{"formula": "HgP2", "sg": "#33", "case": "(100) facet, t_film = 9.8 Å", "xc": "DFT-LDA", "VBM depth below vacuum [eV]": 4.67}
{"formula": "AlNi8Zr3", "sg": "#8", "case": "neutral Zr vacancy (next to 3 Al, 12 Ni and 1 Zr), periodic cell with 36 atoms", "xc": "r²SCAN", "mean outward relaxation of the nearest neighbours around the defect [Å]": -0.126, "maximum atomic displacement in the host lattice [Å]": 0.702}
{"formula": "TiSnO4", "sg": "I41md", "xc": "HSE", "harmonic mean of the directional hole effective masses [m_e]": 1.661, "energy relative to the composition-weighted average of SnO2 and TiO2 in their P42/mnm forms [meV/atom]": 42.40}
{"formula": "PdPtZr6", "sg": "#139", "xc": "GGA-PBEsol", "atomic volume [Å3/atom]": 20.0}
{"formula": "SrMg2Zn2In2", "sg": "R-3m", "case": "(11-20) surface, 6.9 Å film", "xc": "GAM", "E_vac − EF [eV]": 3.60}
{"formula": "VSn3S3Se5", "sg": "Pm", "xc": "optPBE-vdW", "DOS within ~0.4 eV of EF [states/eV per atom]": 0.349, "DOS spin polarization near EF [%]": 39.79, "largest local spin magnetic moment μ_spin [Bohr magnetons]": 0.890}
{"formula": "BiInMg2", "sg": "#59", "case": "(100) facet, t_film = 10.5 Å", "xc": "HSE", "remark": "doubtful: the cell's symmetry or starting geometry may have kept it from a lower structure", "DOS within ~0.2 eV of EF [states/eV per atom]": 0.356}
{"formula": "Fe3S", "sg": "I-4", "case": "(100) surface, 8.9 Å film", "xc": "HSE", "calculated band gap [eV]": 0.00}
{"formula": "PtNa2Se2", "sg": "#36", "case": "(100) facet, t_film = 7.4 Å", "xc": "HISS", "calculated band gap [eV]": 1.84}
{"formula": "WTi2O6", "case": "(10-10) film, about 13 Å thick (on the ordered crystal's own axes), with Mo for the outermost Ti", "xc": "HSE", "calculated band gap [eV]": 0.00}
{"formula": "RuNbP", "sg": "#62", "case": "(001) facet, t_film = 7.1 Å", "xc": "DFT-LDA", "DOS within ~0.2 eV of EF [states/eV per atom]": 0.872}
{"formula": "Cu2TlCsCl4", "sg": "#23", "xc": "HSE", "calculated minimum direct band gap [eV]": 4.346}
{"formula": "ZrCrCN", "sg": "#160", "xc": "GGA-PBEsol", "remark": "not the ground state", "atomic volume [Å3/atom]": 10.4}
{"formula": "KTaO3", "sg": "Pm-3m", "measured": "band gap 3.6 eV (perovskite)", "xc": "HSE", "calculated largest eigenvalue gap in the neighborhood of the Fermi level [eV]": 3.491, "calculated occupied-unoccupied gap [eV]": 3.491}
{"formula": "V5Mo4", "sg": "I4/mmm", "case": "(110) surface, 6.4 Å film", "xc": "optPBE-vdW", "E_vac − EF [eV]": 4.87}
{"formula": "Pb5SnSe6", "sg": "P-3m1", "case": "neutral Pb vacancy (site 2 of 3), 36-atom cell", "xc": "DFT-LDA", "remark": "doubtful: the moment doesn't fit the electron count, so bands are partly filled on this k-mesh", "net spin magnetic moment per cell [Bohr magnetons]": 0.671, "largest local spin magnetic moment μ_spin [Bohr magnetons]": 0.025}
{"formula": "SnCuAg2S4", "sg": "#82", "case": "neutral O at an interstitial site, periodic cell with 32 atoms", "xc": "optPBE-vdW", "DOS within ~0.4 eV of EF [states/eV per atom]": 0.545}
{"formula": "Sn4AuPt2", "sg": "#166", "xc": "r²SCAN", "cell parameter a [Å]": 4.395, "c-axis length [Å]": 27.68}
{"formula": "β-Ge3N4", "sg": "P63/m", "case": "Sc substituting for Ge, 1 in 12", "xc": "HISS", "calculated largest eigenvalue gap in the neighborhood of the Fermi level [eV]": 2.934, "calculated occupied-unoccupied gap [eV]": 0.000, "net spin magnetic moment per cell [Bohr magnetons]": 1, "largest local spin magnetic moment μ_spin [Bohr magnetons]": 0.303}
{"formula": "Cr3Si-type SnMo3", "case": "substitutional Ir on the Sn site, sublattice concentration 1/8", "xc": "PET-OMat-S (machine-learned potential)", "energy of substitution [eV]": -1.20}
{"formula": "BiAuPd4Mg2", "sg": "#166", "xc": "AM05", "remark": "doubtful: it includes the strain energy of another functional's geometry", "heat of formation [eV atom⁻¹]": -0.45}
{"formula": "PdNi3", "sg": "R-3m", "case": "(10-10) surface, 3.7 Å film", "xc": "HSE", "DOS within ~0.2 eV of EF [states/eV per atom]": 0.347, "DOS spin polarization near EF [%]": -27.87, "largest local spin magnetic moment μ_spin [Bohr magnetons]": 1.314}
{"formula": "Co2Cr2VNb3", "sg": "#107", "xc": "r²SCAN", "polycrystalline Poisson's ratio ν (Hill average)": 0.379, "longitudinal sound speed in the polycrystalline material [km s⁻¹]": 5.981, "aggregate shear-wave velocity VS [km s⁻¹]": 2.637, "Debye temperature derived from elastic moduli [K]": 369.9}
{"formula": "BiZrY", "sg": "#139", "case": "(100) facet, t_film = 4.3 Å", "xc": "r²SCAN+SOC", "E_vac − EF [eV]": 3.54}